Computed values

| Compound | Symmetry | Case | Theory | Result |
|---|---|---|---|---|
| Ga3O3N (21-31) surface | P63/m | - | r2SCAN meta-GGA | ionisation energy 6.11 eV |
| BiInWO6 | Pna21 | - | Meep, on r2SCAN with the gap of HSE06 | wire-grid polarisation extinction ratio for 248 nm light 26.8 dB; optical transmission through the wire-grid polarizer (WGP) at 248 nm 46 % |
| Y3Pt3InSb2 (101) surface | Imm2 | - | r2SCAN meta-GGA | surface energy σ 1.25 J m-2 |
| Ti2Ta2O9 (110) surface | P2/m | - | r2SCAN meta-GGA | ionisation energy 7.05 eV |
| BeS | P63/mmc | - | time-dependent r2SCAN | energy of the dominant peak in the electron energy-loss spectrum from time-dependent DFT 22.0 eV |
| InTe (10-13) surface | P63/mmc | - | r2SCAN+rVV10 | surface energy σ 0.42 J m-2 |
| Zr2GaC | P63/mmc | - | r2SCAN meta-GGA | rms group velocity of electrons at the Fermi energy 5.74 10⁵ m/s; Drude plasma frequency for E ∥ a 4.62 eV; plasma frequency along the b axis 4.62 eV; intraband plasma frequency for c-axis polarisation 1.85 eV |
| Nd2NiPdO5 | P41 | - | r2SCAN meta-GGA | density ρ 7.56 g/cm³; E_hull (compound itself excluded from the hull) 28 meV per atom |
| Mg15CoO16 | R-3m | temperature: 300 | r2SCAN+U | four-phonon contribution to the total scattering rate of heat-carrying phonons at room temperature (BTE, r2SCAN+U) 10.0 %; MFP above which phonons contribute half of κL at room temperature from the Boltzmann transport equation with r²SCAN+U 21.5 nm; Δκ_lat/κ_lat on full isotopic enrichment of every element (r2SCAN+U, 300 K) 10.0 % |
| Ag2ZnGeTe4 | I-42m | - | r2SCAN+rVV10 | formation enthalpy -0.15 eV per atom |
| XeF2 | I4/mmm | - | HSE06 hybrid DFT | calculated smallest valence-to-conduction band separation at the same k-point 4.33 eV |
| Heusler Ru2TiSn | Fm-3m | temperature: 300 | r2SCAN+rVV10 | r2SCAN-BTE phonon thermal conductivity at room temperature, maximised over all directions 21.08 W/mK; average lattice thermal conductivity κL at room temperature without isotope scattering (Boltzmann transport equation, r2SCAN) 26.09 W/mK; four-phonon contribution to the total scattering rate of heat-carrying phonons at room temperature (BTE, r2SCAN) 4.7 %; phonon mean free path at 50% cumulative lattice thermal conductivity at room temperature (BTE, r2SCAN) 34.0 nm; κ_lat along the a axis at room temperature from the phonon Boltzmann equation in r2SCAN 21.08 W/mK; BTE-calculated b-direction phonon thermal conductivity κph at room temperature in r2SCAN 21.08 W/mK |
| Tl4WO5 | I4 | - | HSE06 hybrid DFT | calculated bandgap 2.53 eV |
| Ni6CrO8 | Cmmm | - | r2SCAN+U+rVV10 | volume per atom 9.5 Å³/atom |
| BiIr3S6 | P-31c | - | r2SCAN meta-GGA | formation enthalpy -0.42 eV per atom |
| YMg3Rh | P21/m | - | r2SCAN meta-GGA | electron–phonon coupling constant times mean square phonon energy (r2SCAN, including any spin–orbit correction) 91 meV²; logarithmic moment ω_log of the Eliashberg spectral function at the r2SCAN level, after any spin-orbit correction 14.4 meV |